compound; space group; system; theory; remark; result
carbon; Fd-3m; Al_C at a Lomer edge dislocation, Burgers vector 1/2⟨110⟩, line along ⟨110⟩, glide plane (001), core structure: 5/7 ring, one defect per 10.1 Å of line; r2SCAN; the crystal between the cell's cores is strongly sheared; "nearest-neighbour distance of Al in the bulk, charge state -1 1.77 Å; Löwdin charge of Al in the bulk, charge state -1 1.05 e"
metallic silver; Fm-3m; Al_Ag at the 1/2⟨110⟩ edge dislocation, Burgers vector 1/2⟨110⟩, line along ⟨112⟩, glide plane (111), one defect per 9.9 Å of line; PBEsol; -; "distance between Al and its closest neighboring atom in the bulk 2.84 Å; Löwdin charge of Al in the bulk -1.12 e"